CdGe3Br8 (R-3m) / r2SCAN+rVV10 / density of states effective mass for electrons 0.61 m_e / conduction-band effective DOS at 300 K 1.2e+19 cm^-3 / gap to the next-higher conduction band 0.45 eV / hole effective mass m<sub>h</sub>* 2.1 m_e / hole DOS effective mass 8.4 m_e / effective DOS N<sub>v</sub> (T = 300 K) 6.1e+20 cm^-3
NpLiKBr<sub>6</sub> (P-31c) / r2SCAN+U / E<sub>hull</sub> 12 meV per atom / density ρ 3.99 g/cm^3
CrAg<sub>3</sub>O<sub>4</sub>Cl (P4/nmm) / r2SCAN + SOC / valence-band spin splitting Δ<sub>v</sub> 0.00 meV / coefficient α of the SOC-induced valence-band spin splitting 0.00 eV Å / conduction band spin-splitting energy 0.00 meV / spin-splitting parameter α of the conduction band 0.00 eV Å
GaRu<sub>2</sub>La<sub>2</sub> (C2/c) / r²SCAN / Ru–Ga nearest-neighbor distance 2.60 Å / La–Ru nearest-neighbor distance 2.63 Å
PdFr<sub>2</sub>C<sub>2</sub> (P-3m1) / r2SCAN shifted to the HSE06 gap / theoretical absorption threshold measured from the band-gap energy 0.00 eV / E<sub>onset</sub> (direct absorption, α = 10/μm) 2.59 eV / optical absorption coefficient for vertical transitions at a wavelength of 589 nm 0.00 per μm / ideal solar cell efficiency η (thickness L = 0.5 μm, direct absorption) 11.9 %
Tl5Ca3Cl12 (P-62m) / r2SCAN+rVV10 / worst-axis resistivity scaling figure of merit ρ<sub>0</sub> × λ 257 ×10⁻¹⁶ Ω m²
CaMgSnAs2 (Cmc21) / r2SCAN+rVV10 shifted to the HSE06 gap / refractive index n<sub>a</sub> at 589 nm 4.17 / n (E ∥ b, λ = 589 nm) 4.01 / n (E ∥ c, λ = 589 nm) 3.85
UInRbBr<sub>6</sub> (P-31c) / r2SCAN+U / net magnetization 0.2 μB/atom
ThLiCsF<sub>6</sub> (P312) / r²SCAN / valence-band separation E<sub>v1</sub> − E<sub>v2</sub> 0.05 eV
Zn<sub>4</sub>RuLa<sub>2</sub> (P4/nmm) / r²SCAN / elastic stiffness constant C<sub>11</sub> 123 GPa / elastic stiffness constant C<sub>12</sub> 66.2 GPa / elastic stiffness constant C<sub>13</sub> 61.0 GPa / elastic stiffness constant C<sub>33</sub> 139 GPa / elastic stiffness constant C<sub>44</sub> 40.0 GPa / elastic stiffness constant C<sub>66</sub> 51.4 GPa
Mg<sub>9</sub>La<sub>2</sub>Sr (R-3m) / r²SCAN / electric field gradient V<sub>zz</sub> at La -5.14 ×10²¹ V/m² / (V<sub>xx</sub> − V<sub>yy</sub>)/V<sub>zz</sub> at the La site 0.00 / La quadrupolar coupling constant C<sub>Q</sub> (absolute value) 25.6 MHz / highest NQR transition frequency for La 5.49 MHz
EuLaGe<sub>2</sub>O<sub>7</sub> (C2) / HSE / theoretical E<sub>g</sub>^dir 3.81 eV
C<sub>2</sub>H<sub>6</sub>CoO<sub>6</sub> (P2<sub>1</sub>/c) / r2SCAN+U+rVV10 / density of states effective mass for electrons 22 m_e / conduction-band effective DOS at 300 K 2.6e+21 cm^-3 / splitting between the lowest CB and the next like-spin CB 0.28 eV / hole effective mass m<sub>h</sub>* 36 m_e / hole DOS effective mass 14 m_e / effective DOS N<sub>v</sub> (T = 300 K) 1.4e+21 cm^-3
C<sub>8</sub>H<sub>13</sub>NO<sub>3</sub>S (P2<sub>1</sub>) / r2SCAN+rVV10 / ⟨q<sub>Bader</sub>⟩(C) 0.49 e / ⟨q<sub>Bader</sub>⟩(H) 0.08 e / ⟨q<sub>Bader</sub>⟩(O) -1.21 e / ⟨q<sub>Bader</sub>⟩(N) -1.30 e / ⟨q<sub>Bader</sub>⟩(S) 0.03 e
AlAg<sub>2</sub>Sr (R-3m) / r²SCAN / elastic stiffness constant C<sub>11</sub> 109 GPa / elastic stiffness constant C<sub>12</sub> 41.0 GPa / elastic stiffness constant C<sub>13</sub> 21.6 GPa / elastic stiffness constant C<sub>33</sub> 67.6 GPa / elastic stiffness constant C<sub>44</sub> 14.4 GPa / elastic stiffness constant C<sub>14</sub> 1.5 GPa
VRuIr (Cmcm) / r²SCAN / ε<sub>2</sub>^inter(3 eV) 38 / ε<sub>2</sub>^inter(5 eV) 10
PuMnAc<sub>2</sub>S<sub>6</sub> (R-3) / HSE / theoretical bandgap 1.3 eV
NaPuO<sub>5</sub>As (C2/c) / r2SCAN+U / As quadrupolar coupling constant C<sub>Q</sub> (absolute value) 10.4 MHz / highest NQR transition frequency for As 5.52 MHz
ordered VTe<sub>0.5</sub>Se<sub>1.5</sub> (Pm) / r2SCAN+rVV10 / density of states at the Fermi energy including spin-orbit interaction 0.41 per eV per atom
Ti6GaSb2 (P-62m) / r²SCAN / unscreened free-electron (Drude) plasma energy 1.77 eV / lowest of the three principal unscreened plasma energies 1.31 eV / lowest plasmon energy 17.44 eV / solar-weighted absorptance of an optically thick sample 45 % / luminous transmittance of a 10 nm thick film 29 % / hyperbolic bandwidth 0.00 eV
InCdRbCl<sub>6</sub> (P312) / r2SCAN+rVV10 / cell volume per atom 31 Å^3/atom
CaAsS<sub>3</sub> (P2<sub>1</sub>/c) / r²SCAN / elastic stiffness constant C<sub>11</sub> 56.3 GPa / elastic stiffness constant C<sub>12</sub> 23.7 GPa / elastic stiffness constant C<sub>13</sub> 20.4 GPa / elastic stiffness constant C<sub>22</sub> 58.4 GPa / elastic stiffness constant C<sub>23</sub> 28.5 GPa / elastic stiffness constant C<sub>33</sub> 44.0 GPa
WInOF<sub>2</sub> (P4/mmm) / r2SCAN+U / elastic stiffness constant C<sub>11</sub> 219 GPa / elastic stiffness constant C<sub>12</sub> 40.1 GPa / elastic stiffness constant C<sub>13</sub> 56.5 GPa / elastic stiffness constant C<sub>33</sub> 295 GPa / elastic stiffness constant C<sub>44</sub> 20.6 GPa / elastic stiffness constant C<sub>66</sub> 3.3 GPa
Bi<sub>2</sub>AuPd<sub>3</sub>Sb<sub>6</sub> (R-3) / r²SCAN / ε<sub>1</sub> at 633 nm -3.0 / Im(ε) at 633 nm 33
KEuPdO3 (C2/m) / r²SCAN / m*<sub>h</sub>,b 1.2 m_e / hole effective mass m<sub>h</sub>* at 20° from [001] 15 m_e / effective hole mass along a direction tilted 20° from the normal to the b–c plane 25 m_e
Ga<sub>2</sub>Ti (Cmmm) / r²SCAN / modulus of elasticity in shear 74.6 GPa / Young modulus 184 GPa / Poisson coefficient 0.23 / density ρ 6.72 g/cm^3 / bulk modulus (K) 115 GPa / universal anisotropy index A^U 0.06
Al<sub>3</sub>Fe<sub>5</sub> (Cmmm) / r²SCAN / formation enthalpy -0.1 eV per atom
Mo<sub>2</sub>La<sub>3</sub>O<sub>10</sub> (P1) / HSE / theoretical bandgap 1.5 eV
Ca2NiAl4Sn2 (I4/mmm) / r²SCAN / Ni quadrupolar coupling constant C<sub>Q</sub> (absolute value) 5.87 MHz / highest NQR transition frequency for Ni 2.94 MHz / electric field gradient V<sub>zz</sub> at Al 3.10 ×10²¹ V/m² / (V<sub>xx</sub> − V<sub>yy</sub>)/V<sub>zz</sub> at the Al site 0.47 / Al quadrupolar coupling constant C<sub>Q</sub> (absolute value) 11.0 MHz / highest NQR transition frequency for Al 3.17 MHz
LaS<sub>3</sub>H<sub>3</sub> (P6<sub>3</sub>/m) / r²SCAN / valence-band separation E<sub>v1</sub> − E<sub>v2</sub> 0.70 eV
Sn<sub>2</sub>MgLi<sub>6</sub> (Pnnm) / r²SCAN / formation enthalpy -0.4 eV per atom
AuMg<sub>6</sub>Li<sub>2</sub> (P-3m1) / r²SCAN / Mg–Au nearest-neighbor distance 2.76 Å / Li–Mg nearest-neighbor distance 2.79 Å / d<sub>NN</sub>(Mg–Mg) 2.91 Å